## splitting of the Ge–Ge bond of the SiGe model cluster Ge(SiH3)2(OH)-GeH3 with water as both reactant and solvent, 3 additional explicit water molecules, pure water, direct pathway without an adduct, not the lowest path found
PBE0-D3(BJ)/SMD//B3LYP-D4 results
remark: this method missed its lab check; the vibrations don't confirm a saddle; ωB97M-V's barriers for Ge and SiGe are far above those from measured etch rates
Δ‡G at 25 °C (greatest increase from the reactants or any preceding local minimum): 143.9 kJ mol⁻¹

## the aqueous cleavage of the Si-Si bond of SiH2(OH)-SiH3 (a cluster model of silicon) by OH⁻, 3 further explicit waters, etchant at 1 mol/L, associative path
LC-ωPBE-D3(BJ)/SMD//B3LYP-D4 results
remark: this method missed its lab check
Δ‡G at 25 °C (greatest increase from the reactants or any preceding local minimum): 51.5 kJ mol⁻¹
lg(k/s⁻¹) per bond from Eyring theory at 25 °C and c(etchant) = 1 mol/L: 3.8